First-principles data

Cs2ScCoBr6 in #164, v_Cs^{×}, 30-atom cell, from the pure elements / SevenNet-0 (machine-learned potential) / formation energy 2.08 eV
ThAsS in #129, C_i^{×}, 24-atom cell / DFT (PBEsol) / density of states within about 0.4 eV of the Fermi level 0.268 states/eV per atom